crystal; case; method; remark; core-level Hf 4f7/2 binding energy (from the vacuum level of the adsorbate-free surface, calibrated to one measured line) [eV]
fluorinated m-HfO2(-111) at a coverage of 18.3 F atoms nm⁻²; "surface Hf atom (bonded to 5 F and 2 O, and to O of the adsorbate; 1.2 Å below the adsorbate-free surface's top heavy atom) beside adsorbed atomic O, at a coverage of 0.76/nm²"; r2SCAN ΔSCF on r2SCAN+rVV10 geometries; "its lab check passed, but had no case like this; the surface is metastable, as it has a lower form; its calibration, in a metal, may not carry over; a bond of the surface opens; less sure for a transition metal in a compound"; 25.34